First-principles data

Crystal & Symmetry & Theory & Calculated band gap [eV] \\
\hline
Ga$_{2}$OsTa & Cmcm, No. 63 & r²SCAN & 0.00 \\